Th2SbN in P4/nmm, no. 129 was studied in r²SCAN, where its magnetization M equals 0.00 Bohr magnetons per atom.

Within GGA-PBEsol, V2CrH6 in Immm is found to have a magnetization M of 0.00 Bohr magnetons per atom.

CaLaO2 in P4/nmm was studied in r²SCAN, where its magnetization M equals 0.00 Bohr magnetons per atom.

Within r²SCAN, MgTiO2 in R-3m, no. 166 is found to have a magnetization M of 0.00 Bohr magnetons per atom.